DFT results

## Sn at the Σ5 (310)[001] symmetric tilt grain boundary in bcc W, substitutional solute on the W site, 1.26 atoms nm⁻²
PBEsol + SOC + Landauer transport results
remark: the same calculation in r2SCAN missed its lab check on pure metals' clean boundaries; may not be converged
change in specific resistance relative to the clean grain boundary: 0.22 fΩ m²
Sharvin-corrected specific resistance: 1.46 fΩ m²
1 − T̄ (T̄ = mean electron transmission probability): 54.0 %
Landauer conductance per unit cross-sectional area: 0.3706 ×10¹⁵ S/m²